DFT results

TiZr3N (Pm-3m) by PBEsol+DMFT → calculated bandgap energy 0.00 eV
Rb2H2S (C2/c) by WC (remark: doubtful) → directionally averaged hole effective mass (harmonic mean) 2.902 m0
BiCo (P63/mmc) by PBEsol → mass per unit volume 12.33 g/cm3, average nearest-neighbor distance 2.636 Å, length of lattice vector a 3.985 Å, c 5.248 Å, average of the 6 shortest interatomic distances from the Bi site 2.648 Å
orthorhombic SiSe2 (Ibam) by r2SCAN+D3(BJ) → highest zone-center phonon frequency of the computed cell 507.9 1/cm